Formula; Symmetry; Case; Theory; Remark; Nearest-neighbour Bi–O distance, charge state +4 [angstrom]; off-centre displacement of the Bi atom at charge +4 [angstrom]; Nearest-neighbour Bi–O distance, charge state +2 [angstrom]; off-centre displacement of the Bi atom at charge +2 [angstrom]
rhombohedral LiNbO3; R3c; Bi_{Li} defect; DD-RSH-CAM; this charge state isn't settled; 2.03; 0.03; 2.26; 0.26